Compound & System & Theory & Remark & Energy relative to the bulk cubic (fluorite, Fm-3m) phase and free H2O at 0 K [meV per cation] \\
\hline
free-standing fluorite (Fm-3m) CeO$_{2}$(111) slab with 5 cation layers & H$_{2}$O uptake: 5 per 51 Å² per face & r²SCAN+rVV10 & not checked against measurements & -94.7 \\